Computed values

## Mn3GeO8 [C2/m]
HSE06 results
maximum local magnetic moment: 2.56 μB
μ_0M_s: 0.00 T
energy of the lowest non-ferromagnetic order relative to the ferromagnetic state: -18 meV per magnetic atom

## (10-1)-oriented Na2BiSbS4 surface [P21/m]
r2SCAN results
surface energy γ: 0.28 J/m^2

## LiGa3Sb2S2 [P-4m2]
r2SCAN results
ΔHf: -0.61 eV/atom

## CaY2O4 [Fd-3m]
a fit to the RPA's screening (on r²SCAN's bands) results
screening wavenumber: 1.37 Å⁻¹

## GaGe2P [I-42d]
HSE06 results
computed band gap: 1.02 eV

## LaTiN2 [P4/nmm], double counting: following, bands: r2scan, kelvin: 600, wavelength: 5000
r²SCAN+DMFT at 600 K with no U on the anions, paramagnetic, from the conductivity under 0.5 eV results
plasma energy ħω_p from σ1(ω) below 0.5 eV in dynamical mean-field theory: 3.53 eV

## Zn2AuInSn2Te8 [P-4], temperature: 600, bands: hse06, doping: 19
Boltzmann transport at a constant relaxation time (r²SCAN's bands fitted to HSE06's, with spin-orbit coupling) results
Seebeck coefficient at 600 K and an electron concentration of 10¹⁹ cm⁻³ in the constant relaxation time approximation: -376 uV/K
electron inertial (conductivity) effective mass at 600 K for n = 10¹⁹ cm⁻³: 0.46 mₑ
n-type complexity factor Nv*K* at 600 K and n = 10¹⁹ cm⁻³: 2.9
n-type PF_max (600 K, τ = 10 fs): 23.6 μW/(cm K²)
best-axis power factor S²σ at optimal electron doping at 600 K for a relaxation time of 10 fs: 34.8 μW/(cm K²)
n-type power factor anisotropy at 600 K (best-axis peak over worst-axis value at the same doping): 16.6

## Li2CdSiTe4 [I-4]
r²SCAN with the gap of HSE06, with independent particles results
k (film, λ = 248 nm): 1.76
refractive index n of the film at 248 nm: 2.57

## CeHf7O16 [P1], temperature: 300
Boltzmann equation in r²SCAN results
r2SCAN direction-averaged lattice thermal conductivity κL at room temperature: 5.8 W/mK
smallest eigenvalue of the κL tensor at room temperature (r2SCAN-BTE): 5.05 W/mK
lattice thermal conductivity anisotropy ratio κ_max/κ_min at room temperature (BTE, r2SCAN): 1.25
average frequency-normalised phonon linewidth at room temperature (Boltzmann transport, r2SCAN): 1.87 %
r2SCAN BTE coherent share of κ_lat at room temperature: 10.58 %

## Li2Ba2GeSbS2 [P-4m2]
r²SCAN, from the optical spectrum results
ωp,intra: 4.46 eV

## Bi2Hg4TaF12 [P1]
r2SCAN results
ΔHf: -2.33 eV/atom

## Nb2Ge [I4/mmm]
PBEsol results
net spin moment: 0.00 Bohr magnetons per atom

## Ba2Si3O6(TeO3)2 [P213]
r2SCAN results
net spin moment: 0.00 Bohr magnetons per atom

## TlLa2I2 [R-3m]
r2SCAN results
average volume per atom: 40.7 Å3/atom

## La3BiO7 [Cmcm]
HSE06 results
computed min. direct gap: 3.12 eV

## MnNi4Al2Si [R-3m]
r2SCAN results
ΔHf: -0.53 eV/atom

## AlTa2O6 [P42/mnm]
r2SCAN results
shear modulus G: 131 GPa
Young's modulus: 336 GPa

## Mg2SeS [R-3m]
HSE06 results
computed min. direct gap: 3.74 eV
computed SOC-corrected band gap: 2.77 eV

## CdAs [Pbca], temperature: 300, bands: hse06, carriers: holes, doping: 19
perturbation theory (r²SCAN) results
ε∞ used in AMSET: 17.5

## Cr4Ti5GeO18 [P-1]
r²SCAN+U results
net spin moment: 0.00 Bohr magnetons per atom

## Mg8Ti3TaCO7N4 [P3m1]
r²SCAN, from the optical spectrum results
ωp,intra: 2.90 eV

## RuZn5 [Immm]
r2SCAN results
ΔHf: -0.14 eV/atom

## (01-13)-oriented Nb3C2N surface [P-3m1]
r2SCAN results
surface energy γ: 1.59 J/m^2

## Zn3SiP2Se2 [P-4m2]
r²SCAN+rVV10 results
ΔHf: -0.57 eV/atom

## Cu3CoRh2O6 [P-3m1], temperature: 300
Boltzmann equation in the hybrid HSE06 results
orientation-averaged phonon thermal conductivity at room temperature calculated with the HSE06 hybrid functional: 87.5 W/mK
phonon thermal conductivity κph in the direction where it is lowest, from the Boltzmann equation with HSE06 at room temperature: 66.65 W/mK
lattice thermal conductivity anisotropy ratio κ_max/κ_min at room temperature (BTE, HSE06): 1.47
average phonon linewidth as a percentage of frequency at room temperature from a BTE calculation at the HSE06 level: 0.45 %
wave-like tunneling fraction of κL at room temperature from the Boltzmann transport equation with HSE06: 0.25 %

## NbTeCl3OF4 [Cm]
at 0 K, r²SCAN+rVV10 results
max. clamped EO coefficient rij: 16.29 pm/V
highest clamped EO figure of merit n³r: 94.7 pm/V
clamped (n³r/ε)_max with ε along the field: 13.99 pm/V

## Sr2CrVO6 [Fm-3m]
derived from Berry phases for the Born charges (r²SCAN+U) results
max. principal BEC of V: 8.70 e

## CsHg2Cl5 [P21/m]
r²SCAN+rVV10 results
ΔHf: -1.26 eV/atom

## Sc6Zr2HC6O [Fm-3m]
PBEsol results
average volume per atom: 12.2 Å3/atom

## rock-salt MgS [Fm-3m]
HSE06 results
net spin moment: 0.00 Bohr magnetons per atom

## mercuric telluride [F-43m]
r²SCAN+rVV10 results
plasmonic FOM (−Re ε/Im ε) at 350 nm: 0.00
reflectance at 350 nm: 30 %
reflectance difference between polarizations at 350 nm: 0 points

## Ag2CdSiTe4 [I-42m], temperature: 600, bands: hse06, carriers: electrons, doping: 19
phonons at Γ and the response to a field (r²SCAN+rVV10) results
static dielectric constant εs (AMSET input): 11.7
effective energy of the polar optical phonons: 18 meV